DFT results

With ωB97X-D3(BJ), we obtain for gas-phase abstraction from IrH(PF3)4 by CH3 to form Ir(PF3)4 and CH4 a distance between the Ir and H atoms of the reacting bond in the first reactant of 1.63 Å, a Mayer bond order of the reacting Ir-H bond in the first reactant of 0.72 and a Hirshfeld charge of Ir in the first reactant of -0.23 e.
Calculations on IrH(CO)4 + SiCl2 → Ir(SiHCl2)(CO)4 (insertion, gas phase) with ωB97X-D3(BJ) yield a distance between the Ir and H atoms of the reacting bond in the first reactant of 1.62 Å, a Mayer bond order of the reacting Ir-H bond in the first reactant of 0.76 and a Hirshfeld charge of Ir in the first reactant of -0.02 e.